We ran r2SCAN+rVV10 on triclinic Cd$_{13}$Sb$_{10}$ (P$\bar{1}$) and found that its calculated density is 6.91 g cm⁻³, its formation energy ΔE$_{cp}$ relative to the most competing phases is 10 meV per atom and its E$_{coh}$ is 2.03 eV/atom.